First-principles data

the intermediate in the aqueous oxidation of the Si-C bond of SiF3-CH2SiH3 (a cluster model of SiC or SiCO) by H2O2, 3 further explicit waters, etchant at 1 mol/L, multistep oxidation; at this point: adduct
functional: B3LYP-D4/C-PCM
Si-C distance (bond to the leaving group): 1.865 Å
Si-O distance (new bond): 1.834 Å
angle between the new bond and the bond to the leaving group: 88 degrees

the second intermediate in the aqueous cleavage of the Si-C bond of SiF3-C6H5 (a cluster model of a low-k film, as made or after a plasma) by F⁻, 3 further explicit waters, etchant at 1 mol/L, associative path; at this point: adduct
functional: B3LYP-D4/C-PCM
Si-C distance (bond to the leaving group): 1.918 Å
Si-O distance (new bond): 2.007 Å
angle between the new bond and the bond to the leaving group: 88 degrees

exchange reaction SiF3CH2CH3(g) + Zn(C2H5)2(g) → SiF2(CH2CH3)2(g) + Zn(C2H5)F(g)
functional: ωB97X-D3(BJ)
Si-C distance (new bond in the first product): 1.85 Å
Si-C Mayer bond order (new bond in the first product): 1.10
Hirshfeld charge on the Si in the first product: 0.50 e
Zn-F distance (new bond in the second product): 1.76 Å
Zn-F Mayer bond order (new bond in the second product): 0.79
Hirshfeld charge on the Zn in the second product: 0.56 e

second transition state in the aqueous cleavage of the Si-C bond of Si(OH)3-CF3 (a cluster model of a low-k film, as made or after a plasma) by water, 3 further explicit waters, in pure water, associative path; at this point: Si-C breaks and 2 H transfers
functional: B3LYP-D4/C-PCM
Si-C distance (bond to the leaving group): 2.929 Å
magnitude of the imaginary frequency: 132 cm-1

the transition state of the gas-phase ligand exchange Ti(CH3)Cl3 + SiH(CH3)3 → TiHCl3 + Si(CH3)4, singlet path
functional: ωB97X-D3(BJ)
Si-C distance (forming bond): 2.27 Å
Si-C Mayer bond order (forming bond): 0.46

aqueous Si(OH)2-CH2 in the ring Si(OH)2CH2(SiH2CH2), reactant, before attack at the bond written as a dash
functional: B3LYP-D4/C-PCM
Si-C distance (bond to the leaving group): 1.874 Å

transition state for gas-phase ligand exchange between Sn(CH3)4 and SiCl(CH3)3 to give Sn(CH3)3Cl and Si(CH3)4, singlet pathway
functional: ωB97X-D3(BJ)
Si-C distance (forming bond): 2.16 Å
Si-C Mayer bond order (forming bond): 0.59

an intermediate of the gas-phase reaction Al(CH3CH(CH3)O)(CH3)2 + Si(OH)3(Si(OH)3) → Al(CH3CH(CH3)O)(Si(OH)3)(CH3) + Si(OH)3(CH3), singlet, whose only reacting bonds are the old Si-Si and the new Si-C; second reactant: a molecular model of an oxygen vacancy, which is an Si-Si bond; surface modeled: silica
functional: ωB97X-D3(BJ)
Si-C distance (bond that the reaction forms): 1.87 Å
Si-C Mayer bond order (bond that the reaction forms): 1.20

reactant complex of the gas-phase reaction CoCp2 + Si(OCH3)(OSiH3)3 → Co(CH3O)Cp + Si(OSiH3)3(cyclo[CHCHCHCHCH]), doublet; second reactant: a molecular model of a methoxy group; surface modeled: silica
functional: ωB97X-D3(BJ)
Si-C distance (bond that the reaction forms): 3.90 Å
Si-C Mayer bond order (bond that the reaction forms): 0.00

transition state of the gas-phase reaction Hf(CH3O)(MeCp)2(CH3) + cyclo[OSiH2OSiH2] → Hf(OSiH2OSiH2(cyclo[C(CH3)CHCHCHCH]))(CH3O)(MeCp)(CH3), singlet path; second reactant: a molecular model of a siloxane ring of two Si; surface modeled: silica
functional: ωB97X-D3(BJ)
Si-C distance (forming bond): 2.10 Å
Si-C Mayer bond order (forming bond): 0.61

vapor-phase protolysis SiH(CH3)2(N(CH3)2) + H2 → SiH2(CH3)(N(CH3)2) + CH4
functional: ωB97X-D3(BJ)
Si-C distance (reacting bond in the first reactant): 1.87 Å
Si-C Mayer bond order (reacting bond in the first reactant): 1.12
Hirshfeld charge on the Si in the first reactant: 0.39 e
H-H distance (reacting bond in the second reactant): 0.76 Å
H-H Mayer bond order (reacting bond in the second reactant): 1.00